First-principles data

compound & symmetry & system & method & remark & result \\
\hline
aluminium (Al) & Fm$\bar{3}$m & substitutional potassium (K$_\text{Al}$) & optB86b-vdW on r2SCAN geometries & not checked against measurements & K defect formation energy (reference: elemental bulk K) 2.61 eV \\
Pd on Ti's site in amorphous Ti38B25N37 & - & mean over sites & RPBE on r2SCAN geometries & not checked against measurements; a learned potential made the glass; some hops differ from the host atom's; sites were chosen for an easy hop of the host's atom & binding energy of the solute–V_Ti pair at neighbouring sites (positive = bound) -0.15 eV; vacancy-assisted diffusion activation energy measured from the Ti self-diffusion value (difference of migration barriers, less the binding to the vacancy) -0.16 eV \\
the reaction CH3O* → HCHO* + H* on Al-terminated Ni2Al3(10-11) & - & - & optB88-vdW//rev-vdW-DF2 & not checked against measurements & reaction energy at infinite separation of the adsorbed species 0.05 eV \\
solid Re(C5H4I)(CO)3 (C5H4I has SMILES Ic1cc[cH-]c1) & - & molecular crystal, P212121, Z = 4 (primitive cell) & r2SCAN+rVV10//rev-vdW-DF2 & the same calculation in rev-vdW-DF2 missed its lab check on differences between like compounds & static sublimation energy without vibrational contributions 108.0 kJ/mol; ΔH$_{sub}$(298 K) 102.8 kJ/mol \\
the reaction PF2O* → PF2* + O* on Rh(100) & - & - & harmonic transition-state theory on RPBE//rev-vdW-DF2 & - & log10 k$_{fwd}$ (s⁻¹) at 200 °C -0.7; log10 k$_{fwd}$ (s⁻¹) at 300 °C 1.7; log10 k$_{fwd}$ (s⁻¹) at 400 °C 3.4; log10 of the reverse rate constant in s⁻¹ at 300 °C, per site at unit coverages 4.3 \\
cubic Y2O3 & Ia-3 & interstitial H next to interstitial O, charge 0, spin 1/2, about C1 symmetry, nucleus: H with 1 O at 0.98 Å and 3 Y at 2.38 to 2.70 Å, part of the defect, 4.68 Å from the atom with the most spin & HSE06 hybrid DFT & this charge is never the stable one & isotropic hyperfine constant a of the ¹H nucleus 0.00 MHz; T(¹H) (A∥ = A$_{iso}$ + 2T) 0.62 MHz; local spin population from Voronoi analysis 0.000 electrons \\
clean Si0.25Ge0.75(001)-2×1 & - & band of the symmetric C-H stretch of CH3 bonded to Si (one mode per cell) at the reacting site after the step SiH3CH3(g) → SiH2CH3* + H* (at the two atoms of one dimer (bare Si and bare Si)), 2.5 nm² cell & rev-vdW-DF2 & not checked against measurements; the product may have lower forms & IR intensity per cell with the field normal to the surface 0.0 km/mol \\
β-trisilicon tetranitride & - & phosphorus-on-silicon substitution complexed with a magnesium-on-silicon substitution (P$_\text{Si}$–Mg$_\text{Si}$), charge +1, spin 1, about C1 symmetry, nucleus: Si with 4 N at 1.71 to 1.74 Å, 1.74 Å from the atom with the most spin & PBEsol on HSE06 geometries & - & local spin population from Voronoi analysis 0.006 electrons \\
monoclinic zirconium(IV) oxide & - & fluorine-on-oxygen substitution complexed with a chlorine-on-oxygen substitution (F$_\text{O}$–Cl$_\text{O}$), charge -1, spin 1/2, on the O site with 3 Zr at a mean 2.09 Å and the O site with 3 Zr at a mean 2.09 Å, about C1 symmetry, nucleus: Zr with 6 O at 2.09 to 2.37 Å and 1 Cl at 2.49 Å, with the most spin & DD-PBE0 on HSE06 geometries & this charge is never the stable one & local spin population from Voronoi analysis 0.319 electrons \\
reaction Ti(NH3)CpCl2* → Ti(NH3)CpCl* + Cl* on N/Ti-terminated TiN(100) & - & - & r2SCAN+rVV10//rev-vdW-DF2 & the same calculation in rev-vdW-DF2 missed its lab check & transition-state energy relative to the adsorbed reactant 0.08 eV \\
alpha-quartz SiO2 & P3221 & S on O's site next to interstitial F, charge 0, spin 1/2, about C1 symmetry & r2SCAN on HSE06 geometries & - & combined contribution of all fluorine atoms to the net spin magnetisation 0.00 electrons; combined contribution of all oxygen atoms to the net spin magnetisation 0.18 electrons; combined contribution of all sulfur atoms to the net spin magnetisation 0.81 electrons; combined contribution of all silicon atoms to the net spin magnetisation 0.01 electrons \\
the gas-phase ligand exchange ScCp2Cl + Al(CH3)3 → Sc(CH3)CpCl + Al(CH3)2Cp & - & - & collision-limit rate theory on PW6B95-D3(BJ)//ωB97X-D3(BJ) & not checked against measurements; no saddle was found, and the real rate may be far lower & upper bound on log10(k$_∞$/cm³ molecule⁻¹ s⁻¹) at 100 °C -28.7; upper bound on log10(k$_∞$/cm³ molecule⁻¹ s⁻¹) at 200 °C -24.4; upper bound on log10(k$_∞$/cm³ molecule⁻¹ s⁻¹) at 300 °C -21.6; upper bound on log10(k$_∞$/cm³ molecule⁻¹ s⁻¹) at 400 °C -19.6 \\
amorphous InGaO_x (In/Ga = 1/1) & - & In atom (bonded to 6 O; 2.99 Å from the defect) at interstitial H (charge -1; as H on metal; nearest metals Ga at 1.5 Å, Ga at 1.7 Å, Ga at 2.9 Å, In at 3.0 Å and In at 3.3 Å) & r2SCAN meta-GGA & such values missed their lab check, which had only other elements; a learned potential made the glass; usually not the lowest form at this charge & ¹¹⁵In C_Q -228 MHz; EFG asymmetry parameter η 0.50 \\
wurtzite aluminium nitride & - & yttrium-on-aluminum substitution complexed with a titanium-on-aluminum substitution (Y$_\text{Al}$–Ti$_\text{Al}$), charge -1, spin 1, about Cs symmetry, nucleus: N with 2 Al at 1.81 Å, 1 Y at 2.12 Å and 1 Ti at 2.18 Å, 2.18 Å from the atom with the most spin & HSE06 hybrid DFT & - & isotropic part of the nitrogen-14 hyperfine tensor -2.90 MHz; ¹⁴N dipolar HFCC A$_{dip}$ (A∥ = A$_{iso}$ + 2A_dip) -0.52 MHz; ¹⁴N nuclear quadrupole coupling constant -1.29 MHz; EFG asymmetry parameter η 0.27; local spin population from Voronoi analysis 0.054 electrons; s-orbital spin population in the atom's PAW sphere -0.002 electrons \\
isolated Cu atom adsorbed on the basal plane of single-layer 1T-ZrS$_2$ & - & - & transition-state theory on PBEsol with r2SCAN+rVV10's prefactor & the same calculation in r2SCAN+rVV10 missed its lab check on barriers & hopping rate per path in the easiest direction at 25 °C 10 s⁻¹; hopping rate per path in the easiest direction at 100 °C 2100 s⁻¹; hopping rate per path in the easiest direction at 250 °C 920000 s⁻¹; hopping rate per path in the easiest direction at 400 °C 2.7e+07 s⁻¹ \\
Se_Cu substitutional defect at the Σ5(210)[001] STGB in fcc Cu & - & 30-site bicrystal, 3.6 Å wide at its narrowest, GBs every 12 Å, one Se atom per 0.14 nm² of GB, strained along the GB normal at 0 K with lateral lattice constants fixed, ε = 0 at the pristine bicrystal length, positive = tensile & RPBE & - & axial stress at an applied strain of 0% -5.7 GPa; axial stress at an applied strain of 3% -1.6 GPa; axial stress at an applied strain of 6% 1.9 GPa; axial stress at an applied strain of 9% 2.9 GPa \\
amorphous In-Ga-Zn-O (In:Ga:Zn = 1:2:1) & - & O atom (neighbours Ga at 1.85 Å (which has 4 O), Ga at 1.87 Å (5 O), Zn at 2.00 Å (4 O), Ga at 2.14 Å (5 O)), quenched, defect-free, sample ID 7, 1 eV broadening applied, energy calibrant: measured ZnO peak & LAK with a full core hole on r2SCAN geometries & such values missed their lab check; a learned potential made the glass & onset energy of the oxygen K-edge NEXAFS spectrum at the 0.25 Mb level 533.36 eV; center of mass of the O K-edge XAS spectrum between 528 and 548 eV 539.18 eV; O K-edge XAS peak position (1st of 3 peaks) 535.5 eV; E$_{peak}$ (O K-edge XAS, 2nd of 3 peaks) 539.5 eV; position of the 3rd of 3 oxygen K-edge X-ray absorption peaks 544.3 eV \\
(2×1)-reconstructed Ge(100) surface with each dimer atom capped by a single H & - & etch step (*Ge)2(*GeH)Ge(OCH3) + HF(g) → (*Ge)2GeF(OCH3) + *GeH2 (HF breaking the Ge-Ge dimer bond), 1.28 nm² surface cell & r2SCAN+rVV10 & - & Ge-F distance at the transition state (a bond that the reaction forms) 2.38 Å; Ge-H distance at the transition state (a bond that the reaction forms) 2.04 Å; scissile F–H bond length in the transition structure 1.00 Å; TS bond distance of the Ge–Ge bond cleaved in the reaction 3.43 Å \\
SiH$_2$Cl* on CO-precovered Ni-terminated δ-Ni$_2$Si(100) (cell axes ordered b < a < c, 5.7 CO per nm²) & - & surface cell area 1.05 nm² & rev-vdW-DF2 & the layer rearranges into a higher form than its reference, and a lower one may exist & d(Si_ads–Ni_surf), shortest 2.27 Å; d(H_ads–Ni_surf), shortest 1.60 Å; maximum Si–H bond distance in the adsorbate 1.69 Å; d_Si–Cl of the adsorbed species 2.08 Å \\
gas-phase dissociative electron attachment e⁻ + Sc(NMe2)3 → Sc(NMe2)2 + NMe2⁻ & - & - & r2SCAN-D4//ωB97X-D3(BJ) & not checked against measurements & reaction threshold energy from thermochemistry at 0 K 3.09 eV \\
wurtzite gallium mononitride & - & phosphorus-on-nitrogen substitution complexed with a calcium-on-gallium substitution (P$_\text{N}$–Ca$_\text{Ga}$), lowest-energy structure taken separately for each charge & DD-r2SCAN & not checked against measurements & defect relaxation volume in charge state +1 at E$_F$ = E$_{VBM}$ 23.8 Å^3; relaxation volume at charge +1, Fermi level at the bottom of the conduction band 29.8 Å^3; formation energy shift per percent of tensile biaxial (001) strain, q = +1, at E$_F$ = E$_V$ -452 meV/%; rate of change of the formation energy with uniaxial-stress tensile strain along [100], q = +1, Fermi energy at the valence band edge, lowest value over orientations -244 meV/%; max. dE_f/dε over orientations (uniaxial stress ∥ [100], tensile ε > 0, q = +1, E$_F$ = E$_{VBM}$) -29 meV/% \\
H transfer to the surface (SiH$_4$* → SiH$_3$* + H*) on the Si-terminated CoSi$_2$(111) slab with a preadsorbed Co layer of 5.4 atoms nm⁻² & - & surface cell area 1.12 nm² & harmonic transition-state theory on RPBE//rev-vdW-DF2 & an adsorbed state may be short-lived; it may split as it lands; no saddle was found on the path & log10 k$_{fwd}$ (s⁻¹) at 200 °C 12.3; log10 k$_{fwd}$ (s⁻¹) at 300 °C 12.5; log10 k$_{fwd}$ (s⁻¹) at 400 °C 12.7 \\
amorphous InGaZnO$_4$ & - & O atom (bonded to 2 In, 1 Ga and 1 Zn; 2.39 Å from the defect) at an O vacancy (charge +2; the missing O was bonded to 1 In, 1 Ga and 2 Zn; nearest metals Zn at 2.2 Å, Zn at 2.4 Å, Ga at 2.5 Å, In at 2.6 Å and Ga at 3.5 Å) & LAK on r2SCAN geometries & such values missed their lab check; a learned potential made the glass & electric quadrupole coupling constant C_Q of the O-17 nucleus -3.10 MHz \\
the reaction CH3OH* → CH3O* + H* on Ir(211) precovered with 12.8 F per nm² & - & 1.09 nm² cell & rev-vdW-DF2 & this method missed its lab check on clean surfaces' barriers; the barrier may be far too high, as the path may not begin at the reactant's lowest pose & transition-state energy relative to the adsorbed reactant 1.84 eV; transition-state energy relative to that on the clean surface, both referenced to the gas phase 0.55 eV \\
amorphous GaZnO_x (Ga/Zn = 1/1) & - & Zn atom (bonded to 3 O; to 4 O without the defect; 2.93 Å from the defect) at an O vacancy (charge +2; the missing O was bonded to 1 Ga and 2 Zn; nearest metals Ga at 2.3 Å, Zn at 2.4 Å, Zn at 2.9 Å, Ga at 2.9 Å and Ga at 3.1 Å) & HSE06 on r2SCAN geometries & such values missed their lab check; a learned potential made the glass & ⁶⁷Zn quadrupolar coupling constant C_Q 50.2 MHz \\
hexagonal La2O3 & P-3m1 & Si on La's site next to interstitial O, charge +2, spin 1/2, about Cs symmetry, nucleus: La with 7 O at 2.31 to 2.73 Å, 3.3 Å from the atom with the most spin, mean of 2 alike & HSE06 hybrid DFT & the isotropic part lacks core polarization & principal ¹³⁹La hyperfine coupling of smallest magnitude -3.01 MHz; ¹³⁹La A-tensor principal component (intermediate in magnitude) -3.51 MHz; ¹³⁹La A-tensor principal component (largest in magnitude) 6.91 MHz \\
gaseous InMe3(NH3) & - & name: amminetrimethylindium & G0W0@ωB97X-D3(BJ)//ωB97X-D3(BJ) & - & binding energy of the occupied level numbered 1 from the HOMO, degenerate sets counted once 8.6 eV \\
IrO$_2$(101)/PbZr$_{0.5}$Ti$_{0.5}$O$_3$(001)/IrO$_2$(101) capacitor (P4mm film, O-terminated electrodes) under short-circuit conditions & - & 11 cation planes thick, ending in (Zr,Ti)O2, ordered alloy, rutile IrO2 strained to fit the film, abrupt single-domain model & TASK on r2SCAN+rVV10 geometries & the same calculation in r2SCAN+rVV10 missed its lab check; the electrode is strained by up to 5.9%; an electrode reconstructed; includes any change in the interface's bonding & change in electron Schottky barrier height on polarization reversal (P away from minus toward the electrode) 1.31 eV \\
amorphous InZnO_x (In/Zn = 1/3) & - & In atom (bonded to 5 O; 3.37 Å from the defect) at an O vacancy holding two H (charge 0; as two H on metals; the missing O was bonded to 4 Zn; nearest metals Zn at 1.7 Å, Zn at 2.0 Å, Zn at 2.5 Å, Zn at 3.1 Å and Zn at 3.4 Å) & HSE06 on r2SCAN geometries & such values missed their lab check, which had only other elements; a learned potential made the glass; includes a lasting rearrangement of the glass & ¹¹⁵In C_Q -256 MHz \\
gaseous HfH & - & name: hafnium monohydride & G0W0@ωB97X-D3(BJ)//ωB97X-D3(BJ) & not checked against measurements & binding energy of the occupied level numbered 1 from the HOMO, degenerate sets counted once 6.6 eV; binding energy of the occupied level numbered 2 from the HOMO, degenerate sets counted once 6.6 eV; binding energy of the occupied level numbered 3 from the HOMO, degenerate sets counted once 7.3 eV; binding energy of the occupied level numbered 4 from the HOMO, degenerate sets counted once 11.1 eV \\
S at the symmetric tilt GB in hcp Ru with boundary plane (11$\bar{2}$2) and tilt axis [1$\bar{1}$00] & - & GB solute coverage = 1.06 atoms nm⁻² & r2SCAN meta-GGA & this method missed its lab check & E$_{seg}$ at the most stable site (reference: most stable site in bulk Ru, negative = bound) -0.89 eV \\
a single Ti adatom on monolayer WSe2 & - & - & transition-state theory on r2SCAN+rVV10 & this method missed its lab check on barriers; the search for paths was incomplete & hopping rate per path in the easiest direction at 25 °C 1.3e+08 s⁻¹; hopping rate per path in the easiest direction at 100 °C 1.3e+09 s⁻¹; hopping rate per path in the easiest direction at 250 °C 1.7e+10 s⁻¹; hopping rate per path in the easiest direction at 400 °C 7.3e+10 s⁻¹ \\